Simulation summary

[HSE06 on r2SCAN geometries] amorphous In-Ga-Zn oxide (In:Ga:Zn = 10:1:1), In atom (bonded to 6 O; to 5 O without the defect; 1.65 Å from the defect) at an O vacancy (charge +2; the missing O was bonded to 3 In; nearest metals In at 1.7 Å, In at 2.3 Å, In at 2.4 Å, In at 3.1 Å and In at 3.3 Å) (remark: such values missed their lab check, which had only other elements; a learned potential made the glass; includes a lasting rearrangement of the glass): quadrupole coupling constant C_Q of ¹¹⁵In = 277 MHz
[optB88-vdW//rev-vdW-DF2] HI_ads → H_ads + I_ads on Al3Ti(110), Al-terminated (remark: the same calculation in rev-vdW-DF2 missed its lab check; the saddle has no imaginary mode on a rigid slab; the top lies below the separated reactants or products): activation barrier relative to the adsorbed reactant = -0.01 eV, energy of the activated complex relative to the reactant in the gas phase = -0.35 eV